First-principles data

- free-standing HfO₂ slab (parent phase: non-polar orthorhombic Pbcn, orientation: (101), cation layers: 8), indexed on a 4.9 × 5.7 × 5.2 Å cell, with 3 H2O taken up on each face per 41 Å² cell: r2SCAN+rVV10 (remark: not checked against measurements) mean bond distance from surface O to its 2 nearest-neighbor cations 1.98 Å, mean net Bader charge of surface O coordinated to 2 metal atoms -1.28 e, mean bond distance from surface O to its 3 nearest-neighbor cations 2.10 Å, mean net Bader charge of surface O coordinated to 3 metal atoms -1.34 e, average M–OH bond length for surface OH coordinated to 1 cation 2.04 Å, average q_Bader of surface OH bound to 1 cation -0.68 e